First-principles data

Crystal  Symmetry  Case  Functional  Atomic volume [A^3/atom]
MgSe  Pmmn  -  DFT (PBEsol)  28
VMoSi2C4  P3m1  -  PET-OMat-S (machine-learned potential)  11
CaInAlGe$_{2}$  No. 156  -  hybrid DFT (HSE06)  24
ordered CdSe$_{0.5}$Te$_{0.5}$  No. 156  -  hybrid DFT (HSE06)  32
BaZrP$_{2}$  No. 166  -  OFR2  24
GeAs$_{4}$STe$_{6}$  No. 164  -  r²SCAN+rVV10  27
ordered In$_{0.5}$Al$_{0.5}$Cl$_{3}$  No. 5  ε$_{biax}$ = +1% in the (001) plane  PET-MAD-S 1.6+D3(BJ) (machine-learned potential)  25
Mg$_{2}$AgGaTe$_{4}$  No. 121  uniaxial strain ε = +1.5% along [001]  r²SCAN+SOC  32
LiS  No. 187  -  hybrid DFT (HSE06)  17
ordered WSi$_{0.25}$Ge$_{1.75}$  No. 44  -  PET-OMAD-S (machine-learned potential)  15
SrAuGa2Sn  Imm2  -  BLYP  26
Ca2Pd3Si  R-3m  -  DFT (r2SCAN)  18